PBEsol+D3(BJ) predicts that CuAgGaBO4 [I-4, #82] (remark: doubtful: it includes the strain energy of another functional's geometry) has an energy of mixing from Ag2GaBO4 and Cu2GaBO4 in the I-4 structure of -3.050 meV/atom.